Task: estimate the r²SCAN+U shifted to the HSE06 gap result for tetragonal Na2U2O5F2 (I4/mmm, no. 139).
Answer: onset of direct absorption at 1 per μm 4.00 eV, calculated onset above band gap 0.15 eV, onset of direct absorption at 10 per μm 5.08 eV, direct absorption at 589 nm 0.00 per μm and efficiency of an ideal solar cell 0.5 μm thick by direct absorption 0.1 %

Q: What does r²SCAN+rVV10 shifted to the HSE06 gap give for monoclinic Pb2Cu10O4(SeO3)4Cl7 (Cm, no. 8)?
A: The onset of direct absorption at 1 per μm is 2.79 eV, the calculated onset above band gap is 0.21 eV, the onset of direct absorption at 10 per μm is 3.30 eV, the direct absorption at 589 nm is 0.00 per μm and the efficiency of an ideal solar cell 0.5 μm thick by direct absorption is 6.5 %.

Task: estimate the r²SCAN+U shifted to the HSE06 gap result for rhombohedral PbMn(SeO4)2 (R32, no. 155).
Answer: onset of direct absorption at 1 per μm 4.89 eV, calculated onset above band gap 0.70 eV, onset of direct absorption at 10 per μm 5.67 eV, direct absorption at 589 nm 0.00 per μm and efficiency of an ideal solar cell 0.5 μm thick by direct absorption 0.0 %

Task: estimate the r²SCAN shifted to the HSE06 gap result for parawollastonite (CaSiO3) (P2_1/c, no. 14).
Answer: onset of direct absorption at 1 per μm 7.22 eV, calculated onset above band gap 0.52 eV, onset of direct absorption at 10 per μm 8.16 eV, direct absorption at 589 nm 0.00 per μm and efficiency of an ideal solar cell 0.5 μm thick by direct absorption 0.0 %

Q: What does r²SCAN shifted to the HSE06 gap give for rhombohedral Sr4N2ClF (R-3m, no. 166)?
A: The onset of direct absorption at 1 per μm is 2.88 eV, the calculated onset above band gap is 0.16 eV, the onset of direct absorption at 10 per μm is 3.17 eV, the direct absorption at 589 nm is 0.00 per μm and the efficiency of an ideal solar cell 0.5 μm thick by direct absorption is 5.7 %.

Task: estimate the r²SCAN+U shifted to the HSE06 gap result for rhombohedral potassium sodium cerium bromide (KNa2CeBr6) (R3, no. 146).
Answer: onset of direct absorption at 1 per μm 6.25 eV, calculated onset above band gap 1.39 eV, onset of direct absorption at 10 per μm 6.45 eV, direct absorption at 589 nm 0.00 per μm and efficiency of an ideal solar cell 0.5 μm thick by direct absorption 0.0 %

Q: What does r²SCAN+rVV10 shifted to the HSE06 gap give for monoclinic C4H2O4Pb (P2_1/c, no. 14)?
A: The onset of direct absorption at 1 per μm is 4.66 eV, the calculated onset above band gap is 0.25 eV, the onset of direct absorption at 10 per μm is 4.96 eV, the direct absorption at 589 nm is 0.00 per μm and the efficiency of an ideal solar cell 0.5 μm thick by direct absorption is 0.0 %.

Task: estimate the r²SCAN+U+rVV10 shifted to the HSE06 gap result for Ca3VBr8 (R-3m).
Answer: onset of direct absorption at 1 per μm 5.07 eV, calculated onset above band gap 0.90 eV, onset of direct absorption at 10 per μm 6.08 eV, direct absorption at 589 nm 0.00 per μm and efficiency of an ideal solar cell 0.5 μm thick by direct absorption 0.0 %

Task: estimate the r²SCAN shifted to the HSE06 gap result for tetragonal Sr4MgFe2O6S2 (P-4m2, no. 115).
Answer: onset of direct absorption at 1 per μm 3.77 eV, calculated onset above band gap 0.11 eV, onset of direct absorption at 10 per μm 3.86 eV, direct absorption at 589 nm 0.00 per μm and efficiency of an ideal solar cell 0.5 μm thick by direct absorption 0.4 %

Q: What does r²SCAN+rVV10 shifted to the HSE06 gap give for SiTeS (P21/c)?
A: The onset of direct absorption at 1 per μm is 2.81 eV, the calculated onset above band gap is 0.14 eV, the onset of direct absorption at 10 per μm is 3.11 eV, the direct absorption at 589 nm is 0.00 per μm and the efficiency of an ideal solar cell 0.5 μm thick by direct absorption is 6.5 %.

Q: What does r²SCAN shifted to the HSE06 gap give for PbTh(PO4)2 (P-1)?
A: The onset of direct absorption at 1 per μm is 6.23 eV, the calculated onset above band gap is 0.15 eV, the onset of direct absorption at 10 per μm is 6.49 eV, the direct absorption at 589 nm is 0.00 per μm and the efficiency of an ideal solar cell 0.5 μm thick by direct absorption is 0.0 %.

Task: estimate the r²SCAN+U+rVV10 shifted to the HSE06 gap result for trigonal cesium thallium manganese bromide (Cs3TlMn2Br8) (P-3m1, no. 164).
Answer: onset of direct absorption at 1 per μm 4.55 eV, calculated onset above band gap 0.08 eV, onset of direct absorption at 10 per μm 4.56 eV, direct absorption at 589 nm 0.00 per μm and efficiency of an ideal solar cell 0.5 μm thick by direct absorption 0.0 %

Q: What does r²SCAN shifted to the HSE06 gap with spin–orbit coupling give for monoclinic KPb2SbCl8 (P2/m, no. 10)?
A: The onset of direct absorption at 1 per μm is 3.02 eV, the calculated onset above band gap is 0.42 eV, the onset of direct absorption at 10 per μm is 3.18 eV, the direct absorption at 589 nm is 0.00 per μm and the efficiency of an ideal solar cell 0.5 μm thick by direct absorption is 3.6 %.

Task: estimate the r²SCAN shifted to the HSE06 gap result for trigonal lanthanum titanium osmium oxide (LaTiOsO6) (P312, no. 149).
Answer: onset of direct absorption at 1 per μm 2.85 eV, calculated onset above band gap 0.08 eV, onset of direct absorption at 10 per μm 3.20 eV, direct absorption at 589 nm 0.00 per μm and efficiency of an ideal solar cell 0.5 μm thick by direct absorption 5.4 %

Q: What does r²SCAN+rVV10 shifted to the HSE06 gap give for LaH2I (P-3m1)?
A: The onset of direct absorption at 1 per μm is 3.43 eV, the calculated onset above band gap is 0.52 eV, the onset of direct absorption at 10 per μm is 3.55 eV, the direct absorption at 589 nm is 0.00 per μm and the efficiency of an ideal solar cell 0.5 μm thick by direct absorption is 1.3 %.

Q: What does r²SCAN+rVV10 shifted to the HSE06 gap give for AgPbBiCl6 (P-31c)?
A: The onset of direct absorption at 1 per μm is 3.76 eV, the calculated onset above band gap is 0.06 eV, the onset of direct absorption at 10 per μm is 3.85 eV, the direct absorption at 589 nm is 0.00 per μm and the efficiency of an ideal solar cell 0.5 μm thick by direct absorption is 0.4 %.

Task: estimate the r²SCAN+U+rVV10 shifted to the HSE06 gap result for monoclinic MnSO3·3H2O.
Answer: onset of direct absorption at 1 per μm 6.30 eV, calculated onset above band gap 0.08 eV, onset of direct absorption at 10 per μm 6.95 eV, direct absorption at 589 nm 0.00 per μm and efficiency of an ideal solar cell 0.5 μm thick by direct absorption 0.0 %

Q: What does r²SCAN+U+rVV10 shifted to the HSE06 gap give for monoclinic rubidium lead manganese chloride (RbPbMnCl5) (C2/c, no. 15)?
A: The onset of direct absorption at 1 per μm is 4.73 eV, the calculated onset above band gap is 0.11 eV, the onset of direct absorption at 10 per μm is 5.05 eV, the direct absorption at 589 nm is 0.00 per μm and the efficiency of an ideal solar cell 0.5 μm thick by direct absorption is 0.0 %.

Q: What does r²SCAN+rVV10 shifted to the HSE06 gap give for monoclinic copper magnesium chloride (CuMgCl4) (P2_1/c, no. 14)?
A: The onset of direct absorption at 1 per μm is 2.89 eV, the calculated onset above band gap is 0.04 eV, the onset of direct absorption at 10 per μm is 2.94 eV, the direct absorption at 589 nm is 0.00 per μm and the efficiency of an ideal solar cell 0.5 μm thick by direct absorption is 5.7 %.

Task: estimate the r²SCAN+rVV10 shifted to the HSE06 gap result for monoclinic C12H12Cu2N8 (P2_1/c, no. 14).
Answer: onset of direct absorption at 1 per μm 2.98 eV, calculated onset above band gap 0.02 eV, onset of direct absorption at 10 per μm 3.04 eV, direct absorption at 589 nm 0.00 per μm and efficiency of an ideal solar cell 0.5 μm thick by direct absorption 4.6 %

Task: estimate the r²SCAN shifted to the HSE06 gap result for monoclinic Sr7O(BO3)4 (C2/c, no. 15).
Answer: onset of direct absorption at 1 per μm 6.27 eV, calculated onset above band gap 0.49 eV, onset of direct absorption at 10 per μm 7.20 eV, direct absorption at 589 nm 0.00 per μm and efficiency of an ideal solar cell 0.5 μm thick by direct absorption 0.0 %

Task: estimate the r²SCAN shifted to the HSE06 gap result for Sr5O(AsO4)3 (P63/m).
Answer: onset of direct absorption at 1 per μm 3.71 eV, calculated onset above band gap 0.14 eV, onset of direct absorption at 10 per μm 7.41 eV, direct absorption at 589 nm 0.00 per μm and efficiency of an ideal solar cell 0.5 μm thick by direct absorption 0.5 %

Task: estimate the r²SCAN+rVV10 shifted to the HSE06 gap result for rhombohedral calcium lanthanum protactinium selenide (Ca2LaPaSe6) (R3, no. 146).
Answer: onset of direct absorption at 1 per μm 2.93 eV, calculated onset above band gap 0.07 eV, onset of direct absorption at 10 per μm 3.11 eV, direct absorption at 589 nm 0.00 per μm and efficiency of an ideal solar cell 0.5 μm thick by direct absorption 5.2 %

Q: What does r²SCAN shifted to the HSE06 gap give for orthorhombic strontium plutonium oxide (Sr2PuO4) (Pbam, no. 55)?
A: The onset of direct absorption at 1 per μm is 3.55 eV, the calculated onset above band gap is 0.06 eV, the onset of direct absorption at 10 per μm is 4.99 eV, the direct absorption at 589 nm is 0.00 per μm and the efficiency of an ideal solar cell 0.5 μm thick by direct absorption is 0.9 %.